DFT results

- NaLi2AgSr2S4 (No. 8): r2SCAN static dielectric constant 10.1
- ordered Cs1.5Rb0.5S (No. 115), at 0.5 GPa: r2SCAN lowest optical phonon at the zone centre (negative if imaginary) 41.29 cm⁻¹
- HfMoZrCN2 (Cmcm), at 16 GPa: PBEsol volume 10.7 Å³ per atom
- Mg4IrCuSn2 (No. 187): HISS calculated band gap 0.00 eV
- AlGa3N2Sb2 (No. 156): r2SCAN-L density of states within about 0.2 eV of the Fermi level 0.207 states/eV per atom
- GaVO4 (I-4): r2SCAN (remark: without LO-TO splitting) highest zone-center phonon 990 cm⁻¹
- Ba2LaFeO6 (No. 225): LAK (remark: not the ground state) largest spin moment on one atom 2.849 μB
- Zr2SiGeO8 (No. 119): HISS volume 11.2 Å³ per atom